{"formula": "luzonite Ga3AlAs4", "case": "Mo_i defect, ordered structure, atoms exchanged with the bulk elements", "xc": "rev-vdW-DF2 with HSE06 band edges", "remark": "a lower state may be missing; not checked against measurements", "ΔH_f (E_F = E_VBM + E_g/2) [eV]": 3.51, "preferred defect charge q with the electron chemical potential at mid-gap [e]": 0.00}
{"formula": "rhombohedral bismuth telluride", "sg": "R-3m, rhombohedral", "case": "Mn_i defect, chemical potentials referenced to the elemental phases", "xc": "rev-vdW-DF2 with HSE06 band edges", "remark": "a lower state may be missing; not checked against measurements", "ΔH_f (E_F = E_VBM + E_g/2) [eV]": 0.42, "preferred defect charge q with the electron chemical potential at mid-gap [e]": 2}
{"formula": "rhombohedral yttrium oxyfluoride", "case": "Be_Y defect, chemical potentials referenced to the elemental phases", "xc": "HSE06", "remark": "a hybrid suits this metal reservoir poorly; not checked against measurements", "ΔH_f (E_F = E_VBM + E_g/2) [eV]": 5.18, "preferred defect charge q with the electron chemical potential at mid-gap [e]": -1, "E_f(q = +3, E_F = E_VBM) [eV]": 3.03, "E_f(q = +2, E_F = E_VBM) [eV]": 4.13, "E_f(q = +1, E_F = E_VBM) [eV]": 5.27, "E_f(q = -1, E_F = E_VBM) [eV]": 8.50}
{"formula": "GaAlSb2", "sg": "P-4m2, tetragonal", "case": "Cr_Al defect, ordered structure, atoms exchanged with the bulk elements", "xc": "HSE06", "remark": "a hybrid suits this metal reservoir poorly; not checked against measurements", "ΔH_f (E_F = E_VBM + E_g/2) [eV]": 1.53, "preferred defect charge q with the electron chemical potential at mid-gap [e]": -1, "E_f(q = +1, E_F = E_VBM) [eV]": 1.67, "E_f(q = 0, E_F = E_VBM) [eV]": 1.69, "E_f(q = -1, E_F = E_VBM) [eV]": 2.08, "E_f(q = -2, E_F = E_VBM) [eV]": 3.12}
{"formula": "C-type lanthana", "case": "K_i defect, chemical potentials referenced to the elemental phases", "xc": "rev-vdW-DF2 with HSE06 band edges", "remark": "a lower state may be missing; not checked against measurements", "ΔH_f (E_F = E_VBM + E_g/2) [eV]": 1.18, "preferred defect charge q with the electron chemical potential at mid-gap [e]": 1}
{"formula": "GaAl3P4", "sg": "P-43m, cubic", "case": "Hf_Al defect, ordered structure, atoms exchanged with the bulk elements", "xc": "HSE06", "remark": "a hybrid suits this metal reservoir poorly; not checked against measurements", "ΔH_f (E_F = E_VBM + E_g/2) [eV]": 0.80, "preferred defect charge q with the electron chemical potential at mid-gap [e]": 1, "E_f(q = +1, E_F = E_VBM) [eV]": -0.36, "E_f(q = 0, E_F = E_VBM) [eV]": 1.49}
{"formula": "PZT 50/50", "sg": "R3m, rhombohedral", "case": "Co_Ti defect, chemical potentials referenced to the elemental phases", "xc": "HSE06", "remark": "a hybrid suits this metal reservoir poorly; not checked against measurements", "ΔH_f (E_F = E_VBM + E_g/2) [eV]": 5.60, "preferred defect charge q with the electron chemical potential at mid-gap [e]": -2, "E_f(q = +3, E_F = E_VBM) [eV]": 6.90, "E_f(q = -1, E_F = E_VBM) [eV]": 8.14, "E_f(q = -2, E_F = E_VBM) [eV]": 9.52}
{"formula": "rhombohedral bismuth(III) selenide", "sg": "R-3m, rhombohedral", "case": "Rh_Bi defect, chemical potentials referenced to the elemental phases", "xc": "rev-vdW-DF2 with HSE06 band edges", "remark": "not checked against measurements", "ΔH_f (E_F = E_VBM + E_g/2) [eV]": 0.77, "preferred defect charge q with the electron chemical potential at mid-gap [e]": 0.00}
{"formula": "Al7BN8", "sg": "Cm, monoclinic", "case": "Ni_Al defect, ordered alloy, Wyckoff position 4b coordinated by 4 N atoms at 1.90 Å on average, using elemental reservoirs", "xc": "rev-vdW-DF2 with HSE06 band edges", "remark": "not checked against measurements", "ΔH_f (E_F = E_VBM + E_g/2) [eV]": 4.92, "preferred defect charge q with the electron chemical potential at mid-gap [e]": -1}
{"formula": "InAl3As4", "sg": "P-43m, cubic", "case": "Ga_Al defect, ordered structure, atoms exchanged with the bulk elements", "xc": "HSE06", "remark": "not checked against measurements", "ΔH_f (E_F = E_VBM + E_g/2) [eV]": 0.36, "preferred defect charge q with the electron chemical potential at mid-gap [e]": 0.00, "E_f(q = 0, E_F = E_VBM) [eV]": 0.36}
{"formula": "indium antimonide-I", "case": "Ir_In defect, chemical potentials referenced to the elemental phases", "xc": "rev-vdW-DF2 with HSE06 band edges", "remark": "an unsure finite-size correction; not checked against measurements", "ΔH_f (E_F = E_VBM + E_g/2) [eV]": 1.54, "preferred defect charge q with the electron chemical potential at mid-gap [e]": 1}
{"formula": "rhombohedral BTO", "case": "Au_Ba defect, chemical potentials referenced to the elemental phases", "xc": "r²SCAN with HSE06 band edges", "remark": "not checked against measurements", "ΔH_f (E_F = E_VBM + E_g/2) [eV]": 8.73, "preferred defect charge q with the electron chemical potential at mid-gap [e]": -1}
{"formula": "clausthalite (lead selenide)", "case": "Bi_Pb defect, chemical potentials referenced to the elemental phases", "xc": "r²SCAN+rVV10 with HSE06 band edges", "remark": "not checked against measurements", "ΔH_f (E_F = E_VBM + E_g/2) [eV]": 0.59, "preferred defect charge q with the electron chemical potential at mid-gap [e]": 1}
{"formula": "MgZnSe2", "sg": "P-4m2, tetragonal", "case": "Mo_Zn defect, ordered structure, atoms exchanged with the bulk elements", "xc": "rev-vdW-DF2 with HSE06 band edges", "remark": "not checked against measurements", "ΔH_f (E_F = E_VBM + E_g/2) [eV]": 3.44, "preferred defect charge q with the electron chemical potential at mid-gap [e]": 1}
{"formula": "FeSi-type RuSi", "sg": "P213", "case": "interstitial Mn, with the pure elements as reservoirs", "xc": "rev-vdW-DF2 with HSE06 band edges", "remark": "an unsure finite-size correction; a lower state may be missing; not checked against measurements", "ΔH_f (E_F = E_VBM + E_g/2) [eV]": 4.07, "preferred defect charge q with the electron chemical potential at mid-gap [e]": 1}
{"formula": "ScAl7N8", "sg": "Cm, monoclinic", "case": "Mn_i defect, ordered structure, atoms exchanged with the bulk elements", "xc": "rev-vdW-DF2 with HSE06 band edges", "remark": "a lower state may be missing; not checked against measurements", "ΔH_f (E_F = E_VBM + E_g/2) [eV]": 4.49, "preferred defect charge q with the electron chemical potential at mid-gap [e]": 2}